Calculated properties

formula; space group; case; theory; directionally averaged hole effective mass (harmonic mean) [m_e]
K4Ag2AsP; Amm2; 1 + 1 superlattice; r2SCAN meta-GGA; 1.855
orthorhombic ordered CsI0.5Br0.5; #51; 2 + 2 superlattice; PBE+D3(BJ); 0.975